{"formula": "Cu(100), with half a layer of Cl in fourfold hollows (c(2×2))", "case": "butanethiol adsorbed, 1.01 nm² cell", "xc": "r2SCAN+rVV10", "closest S···Cl contact, S of the molecule to Cl of the surface [Å]": 3.59, "total Bader charge of the adsorbed molecule [e]": 0.02}